At the r2SCAN level, YSc(AsO4)2 (I-4m2) shows an ω$_{max}$ of 962 cm^-1, a highest LO phonon frequency at Γ of 956 cm^-1, a centroid of the phonon DOS of 401 cm^-1, a Debye characteristic temperature from the first moment of the phonon spectrum of 770 K, a widest phononic band gap of 238 cm^-1 and a vibrational zero-point energy of 74.7 meV/atom. At the r2SCAN level, ordered Hg$_{0.2}$Cd$_{0.8}$O (C2/m) (remark: may be too low, without LO-TO splitting) shows an ω$_{max}$ of 456 cm^-1.